Computed values

According to PBEsol, monoclinic CuIn$_{3}$(110) in P2$_{1}$/m (3.5 Å thick film) has a workfunction of 4.04 eV.
According to HISS, Fe substituting for Ni (site 4 of 5) in PtNi7Ge8 in Cm (1 in 14) has a DOS near E$_{F}$ (about ±0.4 eV) of 0.193 states/eV per atom.
According to r2SCAN+D4, a neutral Te vacancy in hexagonal CsLaTe$_{2}$ in P6$_{3}$/mmc (calculated in a cell of 32 atoms) (remark: doubtful: the moment doesn't fit the electron count, so bands are partly filled on this k-mesh) has a total magnetic moment per cell of 1.332 μ_B and a largest local spin magnetic moment μ$_{spin}$ of 0.109 μ_B.
According to r2SCAN+rVV10, monoclinic Mo$_{4}$Se$_{2}$STe$_{5}$ in Cm has a D$_{calc}$ of 7.130 g/cc, a mean nearest-neighbour distance of 2.586 Å, a lattice parameter along the a axis of 28.18 Å, a b of 3.436 Å, a c lattice constant of 5.950 Å and an angle β between the conventional lattice vectors a and c of 101.6 degrees.
At the HSE06 level, tetragonal K$_{3}$In$_{2}$Br$_{5}$(110) in I4/mmm (13.0 Å thick film) shows an EA of 1.94 eV.
At the r²SCAN level, tetragonal Hf$_{4}$MoGe$_{3}$(101) in I4/mcm (7.0 Å thick film) shows a surface energy γ of 1.93 J m⁻².
According to MACE-MPA-0 (machine-learned potential), cubic ZnHg$_{3}$Te$_{4}$ in P-43m has a volume per atom of 35.2 Å^3/atom.
According to r²SCAN, Nb-site Mg (5-fold site) in γ-Nb$_{4}$N$_{3}$ (12.5% Mg-doped) has a lattice parameter along the a axis of 4.386 Å, a c lattice constant of 8.596 Å, an avg. dopant–NN distance (5 neighbors) of 2.156 Å and a volumetric strain based on volume per atom of -0.661 %.
According to r2SCAN+SOC, monoclinic TaRuSi(010) in P2$_{1}$/m (7.4 Å thick film) has a workfunction of 4.54 eV.
At the r²SCAN level, N-site Se (site 2 of 2) in wurtzite-derived BeSiN$_{2}$ (substituted fraction x = 1/32) (remark: doubtful: the cell isn't fully relaxed) shows a substitution energy E$_{sub}$ of 7.37 eV.
According to r²SCAN, a neutral Pt vacancy in rhombohedral PtNiPb$_{2}$O$_{6}$ in R3 (calculated in a cell of 40 atoms) (remark: not the ground state) has a DOS near E$_{F}$ (about ±0.4 eV) of 0.264 states/eV per atom, a degree of spin polarisation around E$_{F}$ of -0.80 %, a total magnetic moment per cell of 8.175 μ_B and a largest local spin magnetic moment μ$_{spin}$ of 1.661 μ_B.
According to PBEsol, tetragonal FeCo$_{4}$Al$_{5}$(110) in P4/mmm (4.0 Å thick film) has a net magnetization of 0.37 μB/atom.